Simulation summary

mBEEF run on Sn3Se4 [Pbam] finished: density of states within about 0.4 eV of the Fermi energy = 0.108 states/eV per atom
MACE-MPA-0 (machine-learned potential) run on rhombohedral LaKSSe [R3m] finished: volume per atom = 31.2 Å3/atom